Within r²SCAN+rVV10, CuInSe$_4$Sn in I$\bar{4}$, #82 is found to have a volume of 26.3 Å³/atom.
Within DFT (r2SCAN), BaSrRu2O6 in P4/mmm is found to have a volume of 12.6 Å³/atom.
Within DFT (r2SCAN), MoRe$_2$S$_4$ in P$\bar{1}$, #2 is found to have a volume of 19.4 Å³/atom.
BrNbSe in C2/m, #12 was studied in DFT (r2SCAN), where its volume equals 25.1 Å³/atom.
Hf$_2$MoRe$_3$ in Amm2, #38 was studied in DFT (r2SCAN), where its volume equals 17.3 Å³/atom.
Ga$_2$ZnZr$_5$ in Cmcm, #63 was studied in DFT (r2SCAN), where its volume equals 20.2 Å³/atom.
BaMnPb in P4/nmm was studied in DFT (r2SCAN), where its volume equals 32.3 Å³/atom.
RbAlSb2 in P21 was studied in r²SCAN+rVV10, where its volume equals 35.2 Å³/atom.